DFT results

Q: What does PET-OMat-S (machine-learned potential) give for TaNb₂Pt₃Al₆ (space group Cmmm, No. 65) (remark: doubtful: the cell and its end members may not have kept one structure)?
A: The excess enthalpy over a mechanical mixture of P4/mmm NbPtAl₂ and P4/mmm TaPtAl₂ is -0.127 meV per atom.